DFT results

| crystal | space group | method | theoretical band gap [eV] |
|---|---|---|---|
| La5FeAg2 | Pbam | HSE | 0.00 |